DFT results

Calculations on a (11-20) slab of rhombohedral AlZn2PtY4 in R-3m, no. 166 (5.0 Å thick film) with GGA-PBEsol yield a surface energy σ of 1.15 J/m2.
With HSEsol+SOC, we obtain for a (110) slab of tetragonal HgS (mercuric sulfide) in P42/mnm, no. 136 (12.7 Å thick film) (remark: doubtful: it includes the strain energy of another functional's geometry) a surface energy σ of 0.24 J/m2.
With DFT-LDA, we obtain for a (010) slab of monoclinic ordered Mg0.25Zn0.75S0.25Se0.75 in Cm, no. 8 (4.0 Å thick film) (remark: doubtful: it includes the strain energy of another functional's geometry) a surface energy σ of 0.51 J/m2.
With PET-OMat-S (machine-learned potential), we obtain for a (11-20) slab of hexagonal GaAu in P63/mmc, no. 194 (9.6 Å thick film) a surface energy σ of 0.63 J/m2.
With HSE, we obtain for a (010) slab of orthorhombic Al2CuPd2Y3Mg in Amm2, no. 38 (6.2 Å thick film) (remark: doubtful: it includes the strain energy of another functional's geometry) a surface energy σ of 1.44 J/m2.
Calculations on the (0001) surface of V2Mo2Al3 in R-3m (6.1 Å film) with GGA-PBEsol yield a surface energy σ of 2.27 J/m2.
Calculations on a (001) slab of tetragonal AlSr2O4 in I4/mmm, no. 139 (18.7 Å thick film) with HISS (remark: doubtful: it includes the strain energy of another functional's geometry) yield a surface energy σ of 0.60 J/m2.
Calculations on a (010) slab of monoclinic Sc6PAs5 in C2/m, no. 12 (17.1 Å thick film) with r²SCAN+D3(BJ) yield a surface energy σ of 1.71 J/m2.
With GGA-PBEsol, we obtain for a (11-20) slab of hexagonal IrRu in P-6m2, no. 187 (5.4 Å thick film) a surface energy σ of 3.69 J/m2.
Calculations on a (010) slab of monoclinic Ag2CaBa2S4 in C2/m, no. 12 (4.0 Å thick film) with HSE yield a surface energy σ of 0.43 J/m2.
With GGA-PBEsol, we obtain for a (110) slab of orthorhombic Zn2Fe in Cmcm, no. 63 (10.2 Å thick film) a surface energy σ of 1.65 J/m2.
With r²SCAN, we obtain for a (001) slab of cubic BiPdSe in P213, no. 198 (12.8 Å thick film) a surface energy σ of 0.50 J/m2.
With HSE, we obtain for a (010) slab of monoclinic Sn2Ni3CuSb in Cm, no. 8 (8.0 Å thick film) (remark: doubtful: it includes the strain energy of another functional's geometry) a surface energy σ of 1.34 J/m2.
With GGA-PBEsol, we obtain for a (100) slab of orthorhombic Bi2CsF7 in Cmmm, no. 65 (14.5 Å thick film) a surface energy σ of 0.25 J/m2.
Calculations on a (110) slab of cubic CoFeMnTi in F-43m, no. 216 (8.1 Å thick film) with GGA-PBEsol (remark: doubtful) yield a surface energy σ of 2.63 J/m2.
Calculations on a (100) slab of orthorhombic ordered CdS0.2Te0.8 in Imm2, no. 44 (6.7 Å thick film) with r²SCAN yield a surface energy σ of 0.31 J/m2.
With EAM (force field), we obtain for the (010) surface of TiMo3 in Cmmm (11.2 Å film) a surface energy σ of 1.96 J/m2.
With GGA-PBEsol, we obtain for the (110) surface of Ta3Mo2Fe in P4/mmm (4.5 Å film) a surface energy σ of 2.86 J/m2.
With rev-vdW-DF2, we obtain for a (001) slab of tetragonal AlFeGe in P4/nmm, no. 129 (5.5 Å thick film) (remark: doubtful: it includes the strain energy of another functional's geometry) a surface energy σ of 1.58 J/m2.
Calculations on a (110) slab of tetragonal CuCo5Ti4 in P4/mmm, no. 123 (8.4 Å thick film) with GGA-PBEsol yield a surface energy σ of 2.09 J/m2.
Calculations on a (100) slab of tetragonal CuRbFCl2 in I4/mcm, no. 140 (14.6 Å thick film) with PET-MAD-S 1.6 (machine-learned potential) yield a surface energy σ of 0.25 J/m2.
With GGA-PBEsol, we obtain for a (010) slab of orthorhombic AlIn2Sb3 in Imm2, no. 44 (13.5 Å thick film) a surface energy σ of 0.45 J/m2.
Calculations on a (010) slab of orthorhombic Al3NiCoIr in Amm2, no. 38 (4.1 Å thick film) with r²SCAN yield a surface energy σ of 2.09 J/m2.
Calculations on the (110) surface of fluorite-type PtSn2 in Fm-3m (6.8 Å film) with DFT-LDA (remark: doubtful: it includes the strain energy of another functional's geometry) yield a surface energy σ of 0.89 J/m2.
With r²SCAN, we obtain for a (100) slab of orthorhombic Sn2Ge3C in Imm2, no. 44 (9.7 Å thick film) a surface energy σ of 0.59 J/m2.
Calculations on a (10-10) slab of trigonal CuNiBa6 in P-31c, no. 163 (13.2 Å thick film) with r²SCAN yield a surface energy σ of 0.36 J/m2.
Calculations on the (010) surface of HfTiMo2N4 in C2/m (4.3 Å film) with PET-OMat-S (machine-learned potential) yield a surface energy σ of 1.99 J/m2.
Calculations on a (0001) slab of rhombohedral CoMgO3 in R-3, no. 148 (9.0 Å thick film) with PET-OMat-S (machine-learned potential) yield a surface energy σ of 0.74 J/m2.
Calculations on the (11-20) surface of MnHgSe2 in R-3m (8.4 Å film) with r²SCAN yield a surface energy σ of 0.51 J/m2.
With TM, we obtain for a (100) slab of tetragonal NiHf2 in I4/mcm, no. 140 (9.5 Å thick film) (remark: doubtful: it includes the strain energy of another functional's geometry) a surface energy σ of 2.58 J/m2.
Calculations on a (010) slab of orthorhombic PdCs2Sb2 in Cmcm, no. 63 (15.1 Å thick film) with HSE yield a surface energy σ of 0.14 J/m2.
Calculations on a (100) slab of tetragonal SrLaGaO4 (strontium lanthanum gallate) in I4mm, no. 107 (9.6 Å thick film) with SevenNet-l3i5 (machine-learned potential) yield a surface energy σ of 0.93 J/m2.